formula, symmetry, system, functional, minimum Ti-Ru distance [Å], distance of the titanium atom from its nominal lattice position [Å]
Ru, No. 194, "Al-Ti complex formed by replacing two Ru atoms with one Al and one Ti, 96-site cell, d_pair = 4.23 Å, site-to-site distance 4.27 Å, 3 host neighbors in common", r2SCAN, 2.63, 0.02